First-principles data

[HSE06 on r2SCAN geometries] amorphous InGaZnO4 with a low mass density of 5.53 g cm⁻³, In atom (bonded to 5 O at 2.05 to 2.59 Å), quenched structure 7, no defects (remark: such values missed their lab check, which had only other elements; a learned potential made the glass): ¹¹⁵In nuclear quadrupole coupling constant (C_Q) = -242 MHz